| Formula | Case | Method | Remark | ΔE‡ from the separately adsorbed reactants [eV] |
|---|---|---|---|---|
| reaction Rh(CH2CHCHCH2)(Cp)* + H* → Rh(CH2CHCHCH2)* + CpH* on Rh(111) precovered with 12.7 H per nm² | cell cross-section 1.57 nm^2 | r2SCAN+rVV10//rev-vdW-DF2 | the same calculation in rev-vdW-DF2 missed its lab check on clean surfaces' barriers; an adsorbate's ring lies on the surface, and has nearly left its metal; an adsorbed state may be short-lived; the barrier may be too low, as DFT didn't follow the whole path; the slab's lower magnetic state isn't used | 0.80 |